Calculated properties

At the HSE06 on r2SCAN geometries level, the (111) coherent twin boundary in SZn (F-43m, No. 216) (a rotation twin, with 10×10²⁰ free electrons per cm³) (remark: not checked against measurements; the cell has little or no gap) shows a planar fault energy of 7.1 mJ/m².

According to transition-state theory on r2SCAN+rVV10, the reaction Hf(NMe2)4 → Hf(NMe2)3* + NMe2* (Hf(NMe2)4 = tetrakis(dimethylamido)hafnium) at a full inhibitor layer of iodoethane (bound by EtI → C2H4* + I* + ½ H2; 2.5 per nm²), less one molecule per cell, on bare Ru(0001) (1.57 nm² cell, gas at 10 Pa) (remark: not checked against measurements; the inhibitors move aside, over an unknown barrier; with estimated vibrations) has a log10 of the prefactor of the reaction from the adsorbed state in s⁻¹ at 250 °C of 13.1 and a log10 of the first-order rate constant for reaction of the adsorbed species, in s⁻¹, at 250 °C of 7.2.

At the r2SCAN ΔSCF level, Se on C's site in C (Fd-3m) (charge +2, atom: C with 3 C at 1.52 Å and 1 Se at 1.78 Å, 1.8 Å from the defect) (remark: such values missed their lab check) shows a C 1s core-level binding energy shift from the defect-free crystal of 2.61 eV, an initial-state term of ΔEB(C 1s) (defective minus perfect crystal) of 2.79 eV and a core-hole screening component of the carbon 1s XPS chemical shift vs. the defect-free crystal of -0.18 eV.

According to r²SCAN, an O atom (bonded to 2 In and 1 Ga; 3.93 Å from the defect) at an O vacancy (charge +2; the missing O was bonded to 2 Ga and 1 Zn; nearest metals Zn at 2.3 Å, Ga at 2.5 Å, Ga at 2.7 Å, In at 3.3 Å and Ga at 3.8 Å) in low-density a-InGaZnO4 model with ρ = 5.24 g·cm⁻³ (remark: such values missed their lab check; a learned potential made the glass; includes a lasting rearrangement of the glass) has a ¹⁷O C_Q of 5.54 MHz and a quadrupolar asymmetry parameter ηQ of 0.41.

According to r²SCAN, Ag on the Si site at the (011) twin boundary in C54 TiSi2 (substituting for Si 1.1 Å from the boundary plane, one solute atom per 1.13 nm², with a the shortest axis and c the longest) (remark: not checked against measurements) has an impurity segregation energy with respect to a substitutional lattice site in bulk TiSi2 (negative if bound) of -0.37 eV.

At the r2SCAN+rVV10 level, the reaction O-H* + Ru(tmm)(CO)3 → O-Ru(CO)3(tmm·H)* (Ru(tmm)(CO)3 = tricarbonyl(trimethylenemethane)ruthenium) at a full inhibitor layer of ethanol (bound by EtOH + OH* → C2H5O* + H2O; 4.7 per nm²), less one molecule per cell, on amorphous Ta2O5 surface bearing 4.7 OH groups per nm² (1.27 nm² cell) (remark: one patch of a glass that a learned potential made; the slab has a lower form) shows a TS bond length of the reacting H–C pair of 1.33 Å, a TS bond length of the reacting Ru–O pair of 3.48 Å, a TS bond length of the reacting O–H pair of 1.44 Å and a TS bond length of the reacting Ru–C pair of 2.35 Å.

At the DFT-LDA level, m-ZrO2 (P21/c) with Ge on 6.25% of cation sites, dopants filling adjacent cation planes in turn normal to the polar-phase b axis (stress-free, Zr30Ge2O64 cell) (remark: not checked against measurements) shows a shortest pseudocubic lattice parameter of 5.079 Å, a middle pseudocubic lattice parameter of 5.127 Å and a longest edge of the pseudocubic cell of 5.281 Å.

At the PBE0-D3(BJ) level, the gas-phase reaction HfCl3(NSi2H6) → HfCl3 + NSi2H6 (NSi2H6: disilylamido) shows a Hf-N bond distance to the departing ligand in the reactant complex of 1.996 Å, a sum of Wiberg-Mayer bond orders to the leaving ligand of 1.02, a relaxed force constant of the bond that breaks of 296 N/m, a QTAIM charge of the leaving ligand in the reactant of -0.54 e and an unrelaxed electronic dissociation energy of 511 kJ mol⁻¹.

According to scalar-relativistic ωB97M-V, a single gas-phase pair of neutral W and Re atoms (lowest electronic state found, spin-unrestricted) (remark: unlike r2SCAN's) has a 2M_S at R = 0.6 Å of 3.

According to optB88-vdW//rev-vdW-DF2, NO* on Mo(111) (1.2 nm² cell) (remark: the surface itself rearranges) has a coverage-averaged adsorption energy at 15.8/nm², per adsorbate, negative when stable of -2.62 eV.

According to transition-state theory on r2SCAN+rVV10 (no better than guessing on published processes), the initial uptake of MoO2Br2 with no inhibitor on amorphous WO3 slab model of tungsten native oxide with 4.1 OH/nm² relative to an amorphous SiO2 slab with 4.1 OH/nm² (precursor at 10 Pa) (remark: this method missed its lab check on sticking probabilities; first steps on ideal surfaces, not a film's selectivity; one patch of a glass that a learned potential made; the limits are for a further step that takes 1 s or no time; the slab has a lower form; this approach missed its lab check on selectivity) has a lower bound on log₁₀(r_W,ox/r_SiO2) for oxidized W at 250 °C of -1.4, a lower bound on log₁₀(r_W,ox/r_SiO2) for oxidized W at 400 °C of -1.1, a lower bound on log₁₀(r_W,ox/r_SiO2) for oxidized W at 550 °C of -0.9, an upper limit of lg(R_W,ox/R_SiO2) at T = 250 °C of 3.0, an upper limit of lg(R_W,ox/R_SiO2) at T = 400 °C of 2.4 and an upper limit of lg(R_W,ox/R_SiO2) at T = 550 °C of 2.0.

According to PBE0-D3(BJ)/SMD//B3LYP-D4, HF-assisted hydrolysis of the Si–N bond in the silicon nitride cluster model Si(NH2)3-NH2 in aqueous solution (3 further explicit waters, etchant at 1 mol/L, associative path) (remark: this method missed its lab check) has a G_rel of the 4th intermediate (adduct, 25 °C, separated reactants as reference) of -15.8 kJ mol⁻¹, a ΔG‡ of TS3 (step with 2 H transfers) with respect to the separated reactants at 25 °C of -12.7 kJ mol⁻¹, a Gibbs energy change from the separated reactants to the fifth intermediate (adduct) at 25 °C of -70.2 kJ mol⁻¹, a fourth transition-state free energy with respect to infinitely separated reactants (silicon–nitrogen bond cleavage, 25 °C) of -29.4 kJ mol⁻¹ and a G_rel of the product complex (25 °C, reference: infinitely separated reactants) of -108.4 kJ mol⁻¹.

At the r2SCAN+rVV10 level, the reaction Ge-S + HF → Ge-F + H-S of one molecule with one Ge-S bond in amorphous GeS2 network (at one 2.27 Å bond picked as typical, with the attacked Ge bonded to 4 S, and the leaving S to 2 Ge at an angle of 82° to the bond) (remark: this method missed its lab check on reaction energies; a learned potential made the glass) shows a ΔrE relative to the infinitely separated molecule and glass, negative if exoergic of -0.24 eV.

According to scalar-relativistic r2SCAN, an isolated pair of neutral V and Ag atoms (lowest electronic state found, classical scattering by the repulsive part of the potential, by centre-of-mass energy) (remark: not checked against measurements) has a diffusion cross section at 100 eV of 4.03 Å², a diffusion cross section at 300 eV of 2.49 Å², a diffusion cross section at 1000 eV of 1.38 Å² and a diffusion cross section at 3000 eV of 0.721 Å².

According to rev-vdW-DF2//r2SCAN+rVV10, the reaction Ru(EtCp)(dmpd) → Ru(EtCp)* + dmpd* (Ru(EtCp)(dmpd) = (2,4-dimethylpentadienyl)(ethylcyclopentadienyl)ruthenium) on bare TiN(100) (1.16 nm² cell) (remark: not checked against measurements) has an energy of the adsorbed products relative to the separated reactants, with surface annealing of -0.77 eV.

According to rev-vdW-DF2, a HfS2 monolayer on a polar CuInP2S6 monolayer (√3×√3 on 1×1 cells, rotated by 30°, the polar layer strained to fit, the polar layer's dipole towards HfS2, which lies on its side with the Cu) (remark: not checked against measurements) has a valence band edge referenced to the upper vacuum level of -6.152 eV and an EC − E_vac,top of -5.350 eV.

According to rev-vdW-DF2, an ordered monolayer of the thiol C12H10S (R-SH → RS* + H*, R = biphenyl-4-yl, H* on a surface anion) on bare (-111) surface of the monoclinic polymorph of HfO2 (4.58 molecules per nm², 2 per cell) (remark: not checked against measurements; protons moved, so the layer isn't quite the equation's product) has a monolayer formation energy per molecule from the uncoated substrate and the vapor (negative values favorable) of -1.58 eV and a reaction energy per unit area relative to the uncoated surface and gas-phase molecules (negative = favorable) of -7.2 eV/nm².

According to transition-state theory on r2SCAN+rVV10, the etch step (*Si)SiF3 + HF(g) + HF(g) → *SiH + HF(g) + SiF4(g) (HF breaking the last Si-Si back bond, with a second HF as the proton's relay; once the site has reacted with 2 HF) on Si(100)-(2×1), with one H on each dimer atom (1.18 nm² cell) (remark: this method missed its lab check on barriers) has a log10 of the surface reaction rate constant in s⁻¹ at 25 °C, from the adsorbed state of -12.1, a log10 of the surface reaction rate constant in s⁻¹ at 250 °C, from the adsorbed state of -1.8 and a log10 of the surface reaction rate constant in s⁻¹ at 600 °C, from the adsorbed state of 3.7.

At the PBE0-D3(BJ)//ωB97X-D3(BJ) level, the gas-phase dissociation ZrF4(py) → ZrF3(py) + F (py: pyridine) (remark: not checked against measurements) shows a dissociation energy at 0 K of 6.26 eV.

At the binary-encounter-Bethe (BEB) theory on Hartree-Fock orbitals with an ωB97M-V threshold level, gaseous RhCl(OH) (name: chloro(hydroxo)rhodium) (remark: not checked against measurements; Hartree-Fock's electronic state may differ from DFT's) shows a maximum total electron-impact ionization cross section of 9.69 Å² and a position of the maximum in the electron ionisation cross-section of 82 eV.

According to r2SCAN+rVV10, bare CoSi2(111) with Si-Co-Si trilayer termination (1.10 nm² cell) has a surface work function of 5.33 eV.

According to r2SCAN+rVV10, Al-doped m-HfO2 (P21/c), 6.25 cat% Al, with 1.56% compensating O vacancies (clamped to the polar phase's (001) plane at -1% biaxial strain, in its own lowest orientation, one quasi-random Hf30Al2O63 cell) has a mean net Bader charge of Al of 2.59 e, a mean net Bader charge of Hf of 2.71 e and a mean net Bader charge of O of -1.38 e.

At the LDA on r2SCAN+rVV10 geometries level, a free-standing (112) film of 8 cation layers cut from tetragonal (P42/nmc) ZrO2 (indexed on a 3.6 × 3.6 × 5.2 Å cell, with 3 NH3 taken up on each face per 37 Å² cell) (remark: not checked against measurements; it may have no barrier to the lower form; only metastable) shows a surface energy per unit area (mean of both faces, relative to the crystal and free NH3 at 0 K) of 0.1 J/m², an E_rel w.r.t. monoclinic P21/c bulk and NH3(g) at 0 K of 82.6 meV per cation and a ΔE_ads per NH3 vs. the bare slab (exothermic if negative) of -1.309 eV.

According to transition-state theory on optB88-vdW//r2SCAN+rVV10, tricarbonyl(1,3-cyclohexadiene)ruthenium adsorbed on methylated a-SiO2 (SiOCH model) with 2.8 Si-CH3 and 1.4 OH per nm² (1.45 nm² cell) (remark: not checked against measurements; one patch of a glass that a learned potential made; the slab may have a lower form) has an Arrhenius activation energy of molecular desorption at 250 °C of 0.73 eV, a log10 of the rate constant for non-dissociative desorption in s⁻¹ at 150 °C of 9.5, a log10 of the rate constant for non-dissociative desorption in s⁻¹ at 250 °C of 11.2, a log10 of the rate constant for non-dissociative desorption in s⁻¹ at 350 °C of 12.3 and a log10 of the rate constant for non-dissociative desorption in s⁻¹ at 450 °C of 13.1.

According to r2SCAN + SOC + Boltzmann transport with a constant mean free path, AlNZr3 (Cmcm, No. 63) (r2SCAN structure, axes a < c < b) (remark: the same calculation in r2SCAN missed its lab check; so anisotropic that a polycrystal's value can lie far from the mean) has a Hall carrier density at 295 K from the absolute value of the average Hall coefficient of 1.43 ×10²² cm⁻³ and a μH/λ at 295 K (mean free path λ in nm) of 2.75 cm²/Vs.

According to r2SCAN with half a core hole, an O atom (neighbours Zn at 1.94 Å (which has 4 O), Ga at 1.98 Å (4 O), In at 2.24 Å (5 O), In at 2.32 Å (6 O); 2.32 Å from the defect) at an O vacancy (charge +2; the missing O was bonded to 2 Ga and 1 Zn; nearest metals Ga at 2.1 Å, Zn at 2.4 Å, Zn at 3.1 Å, Ga at 3.2 Å and Zn at 3.5 Å) in In-Ga-Zn oxide (amorphous, 1:1:2 metal atomic ratio) (remark: such values missed their lab check; a learned potential made the glass) has an O K-edge XANES onset shift (same atom, with defect minus without) of 0.35 eV and an O K-edge absorption centroid shift relative to the same atom without the defect of -0.21 eV.

According to r2SCAN+rVV10//rev-vdW-DF2, the reaction PH3* → PH2* + H* on Si-terminated Mo3Si(110) (remark: the same calculation in rev-vdW-DF2 missed its lab check) has an activation barrier relative to the adsorbed reactant of 0.46 eV and a TS energy vs. gas-phase reactant of -0.95 eV.

At the r²SCAN level, an O atom (bonded to 1 In, 1 Ga and 2 Zn; 3.59 Å from the defect) at an O vacancy (charge +2; the missing O was bonded to 2 In and 1 Zn; nearest metals In at 2.6 Å, In at 2.6 Å, Zn at 2.9 Å, Ga at 3.1 Å and In at 3.5 Å) in In-Ga-Zn oxide (amorphous, 3:1:1 metal atomic ratio) (remark: not checked against measurements; a learned potential made the glass; includes a lasting rearrangement of the glass; without the cell's charged background, about 0.2 eV higher per unit of positive charge; with the core hole its sign may differ) shows an O 1s BE shift (initial state only) vs. mean O BE of the defect-free film of 0.76 eV and an initial-state chemical shift of the O 1s XPS binding energy from the same atom's defect-free value of 0.29 eV.

According to rev-vdW-DF2, the reaction CH3N(CH2)CH3* → CH3N(CH2)CH2* + H* on Al-terminated RuAl(100) (remark: this method missed its lab check) has an activation barrier relative to the adsorbed reactant of 1.36 eV.

At the PBEsol on r2SCAN+rVV10 geometries level, a substrate-free Hf0.5Zr0.5O2 film with a thickness of 5 cation layers, cut parallel to the (111) plane of the polar Pca21 crystal (polar axis c, Hf and Zr in alternate planes, at +3% biaxial strain, bare) (remark: not checked against measurements) shows a ΔE_bulk of the parent crystal at the same strain vs. the strain-free m-phase (P21/c) of 118.1 meV per cation and an E_vac at the face with positive polarisation charge referenced to E_vac at the face with negative polarisation charge of -0.47 eV.

According to B3LYP-D4/C-PCM, the third TS in the Ge-O bond-breaking reaction between OH⁻(aq) and the GeO2 model cluster Ge(OH)F2-OGe(OH)3 (3 further explicit waters, etchant at 1 mol/L, associative path; at this point: 2 H transfers) has a germanium–oxygen separation along the bond to the leaving group of 1.779 Å and a modulus of the imaginary frequency ωi of 899 cm-1.

At the harmonic transition-state theory on r2SCAN+rVV10//rev-vdW-DF2 level, AlCl2(ads) → AlCl(ads) + Cl(ads) on CoAl(110) with mixed Al/Co termination (remark: the same calculation in rev-vdW-DF2 missed its lab check on barriers; the slab's lower magnetic state isn't used) shows a log10 k_fwd (s⁻¹) at 200 °C of 10.2, a log10 k_fwd (s⁻¹) at 300 °C of 10.6, a log10 k_fwd (s⁻¹) at 400 °C of 10.9 and a log10 of the backward rate constant in site⁻¹ s⁻¹ at 300 °C and unit coverages of 7.6.